Crystal; Symmetry; expt.; Theory; Result
ordered Hf0.5Zr0.5W2; F-43m; -; r2SCAN meta-GGA; ΔEf -0.15 eV per atom
MnPd3O6; Cmmm; -; HSE06 hybrid DFT; magnitude of the largest Mn magnetic moment within atomic spheres 4.24 Bohr magnetons
Na2Ni2NpTe4; C2/m; -; r2SCAN+rVV10; ΔEf -0.74 eV per atom
LaNi2Cu; R3m; -; r2SCAN meta-GGA; V/N 17.5 Å3/atom
TiCoRhAl; F-43m; -; r2SCAN meta-GGA; "perceptual lightness L* 76; CIELAB red-green coordinate a* -2; CIE 1976 b* coordinate -3; C* value in CIELAB color space 4"
Rb3K2AgF6; C2/m; -; r2SCAN meta-GGA; "n-type DOS effective mass 0.60 m0; effective DOS Nc (T = 300 K) 1.2e+19 cm^-3; splitting between the lowest and second-lowest conduction bands 2.80 eV; hole effective mass mp* 31 m0; effective hole mass for density of states calculations 30 m0; 300 K effective density of valence-band states NV 4.2e+21 cm^-3"
Mn2O3Br; Pnma; -; r2SCAN+U; "C11 207 GPa; C12 51.1 GPa; C13 46.2 GPa; C22 139 GPa; C23 86.8 GPa; C33 141 GPa"
ordered W0.5Mo0.5NiP2; P-6m2; -; r2SCAN meta-GGA; "ħω_p (intraband, unscreened) 3.43 eV; lowest bare plasma energy over all polarisations 3.36 eV; lowest plasmon excitation energy 22.21 eV; solar absorptance αs (opaque) 50 %; visible light transmission (VLT) through a 10 nm film 23 %; energy width ΔE of the hyperbolic window 0.00 eV"
Ti3Ni12Al; P4/mmm; -; r2SCAN meta-GGA; "electric field gradient Vzz at Al -0.05 ×10²¹ V/m²; Al quadrupolar asymmetry parameter ηQ 0.00; magnitude of e²qQ/h at the Al site 0.176 MHz; frequency of the uppermost Al NQR line 0.053 MHz"
Sr2Zn7In; P-4m2; -; r2SCAN meta-GGA; "interband ε2 at 3 eV 8.0; interband ε2 at 5 eV 4.1"
Li3LaNp2S6; C2/m; -; r2SCAN meta-GGA; "electron m* (∥ b) 0.50 m0; electron m* at 10° relative to [101] 0.57 m0; electron m* at 14° relative to [10−1] 0.69 m0"
La2O2(SO4) (lanthanum oxysulfate); C2/c; band gap = 5.3 eV (monoclinic); r2SCAN meta-GGA; calculated minimum direct band gap 5.49 eV